First-principles data

Q: What does GGA-PBEsol give for Cd3TeS2 [Cmc21]?
A: The average distance from Te to its 4 nearest neighbors is 2.801 Å.

Task: estimate the GGA-PBEsol result for Al2Ga2GeO8 [No. 12].
Answer: formation energy per atom -2.39 eV per atom

Task: estimate the PET-OMat-S (machine-learned potential) result for CuMnAl2(110) surface [No. 123] (4.0 Å film).
Answer: surface energy γ 1.47 J m⁻²

Task: estimate the PW91 result for a neutral native Hf interstitial (Hf_i) in Ta2HfMgO8 [No. 5] (24-atom cell, from the pure elements) (remark: doubtful: it includes the strain energy of another functional's geometry).
Answer: E_form 3.11 eV

Q: What does MACE-MPA-0 (machine-learned potential) give for Ru3IrSe8 [No. 148]?
A: The V/N is 18.2 Å³ per atom.

Q: What does GGA-PBE give for ordered Ga0.8Al0.2As [No. 8]?
A: The CBM effective mass is 0.03 m₀.

Task: estimate the HSE06@PBE result for the (001) surface plane of ferruccite (NaBF4) [No. 63] (3.4 Å film).
Answer: calculated energy band gap 9.64 eV

Task: estimate the revPBE result for a neutral Zr monovacancy (V_Zr) in ordered Hf0.5Zr0.5Mo2 [No. 216] (24-atom cell, from the pure elements) (remark: doubtful: it includes the strain energy of another functional's geometry).
Answer: E_form 5.18 eV

Q: What does DFT-LDA give for PdTeSe(11-20) surface [No. 156] (5.9 Å film)?
A: The mean density of states in a window of roughly ±0.2 eV centred on E_F is 0.331 states/eV per atom.

Q: What does r2SCAN meta-GGA give for Al6NbTi [No. 12]?
A: The mean density of states in a window of roughly ±0.4 eV centred on E_F is 0.303 states/eV per atom.

Task: estimate the rev-vdW-DF2 result for GeSb2SeTe3 [No. 160].
Answer: unit-cell parameter a 4.220 Å, lattice constant c 40.70 Å, crystallographic density D_x 6.175 g/cc, mean nearest-neighbour distance 2.955 Å and average interlayer spacing 13.57 Å

Task: estimate the vdW-DF-cx result for ordered Ge0.5Si0.5O2(010) surface [No. 14] (4.3 Å film) (remark: doubtful: it includes the strain energy of another functional's geometry).
Answer: surface energy γ 1.31 J m⁻²

Q: What does GGA-PBE give for the (001) surface of SnSiGe2 [C2/m] (14.2 Å film, hydrogen-capped)?
A: The conduction band minimum below the vacuum level is 4.07 eV.

Task: estimate the WC result for the (010) surface of BaSbCl [Cc] (5.3 Å film) (remark: doubtful: the cells may differ in a second way, such as a distortion that only some of them made, so their differences needn't come from the stated change).
Answer: calculated energy band gap 0.00 eV

Q: What does GGA-PBEsol give for In3PAs2 [P3m1]?
A: The V/N is 27.1 Å³ per atom.

Q: What does GGA-PBE give for ordered Cd0.5Zn0.5Te(11-20) surface [No. 160] (6.8 Å film)?
A: The surface energy γ is 0.22 J m⁻².

Task: estimate the GGA-PBEsol result for VTa2N3(10-11) surface [No. 189] (7.2 Å film).
Answer: surface energy γ 2.69 J m⁻²

Task: estimate the PET-OMAD-S (machine-learned potential) result for a neutral C monovacancy (v_C) in NbVC2 [No. 166] (28-atom cell, from the pure elements).
Answer: E_form -0.53 eV

Q: What does GGA-PBE give for Ga2InSbAs2(11-20) surface [No. 156] (8.6 Å film)?
A: The surface energy γ is 0.43 J m⁻².

Q: What does optB86b-vdW give for a Lu substitutional on Sr (Lu_Sr) in cubic TiSrO3 [No. 221] (25% Lu) (remark: doubtful)?
A: The cell spin magnetic moment is 0.004 μB and the highest spin magnetic moment among all atomic sites is 0.000 μB.

Task: estimate the GGA-PBE result for ordered Ge0.5Sn0.5O2 [No. 4].
Answer: calculated energy band gap 2.37 eV

Task: estimate the optB88-vdW result for TiTaCAl(11-20) surface [No. 160] (9.2 Å film) (remark: doubtful: it includes the strain energy of another functional's geometry).
Answer: surface energy γ 2.63 J m⁻²

Q: What does GGA-PBEsol give for a 2D slab of MgGeTi2O6 (remark: doubtful)?
A: The valence band maximum below the vacuum level is 6.69 eV.

Task: estimate the GGA-PBEsol result for orthorhombic NiTiSi(001) surface (3.5 Å film).
Answer: mean nearest-neighbour distance 2.319 Å, extent of the slab's atomic coordinates along the surface normal 2.115 Å and separation of the closest pair of atoms 2.203 Å